DFT results

crystal & space group & case & theory & separation of the tin–oxygen neighbours most extended by the load at 0% applied tensile strain [Å] & separation of the tin–oxygen neighbours most extended by the load at 1% applied tensile strain [Å] & separation of the tin–oxygen neighbours most extended by the load at 2.5% applied tensile strain [Å] & separation of the tin–oxygen neighbours most extended by the load at 5% applied tensile strain [Å] & separation of the tin–oxygen neighbours most extended by the load at 7.5% applied tensile strain [Å] & separation of the tin–oxygen neighbours most extended by the load at 10% applied tensile strain [Å] \\
\hline
tin dioxide & P4_2/mnm, tetragonal & rutile-type structure, uniaxial tension along [001], other stresses relaxed & r²SCAN & 2.067 & 2.075 & 2.088 & 2.110 & 2.135 & 2.160 \\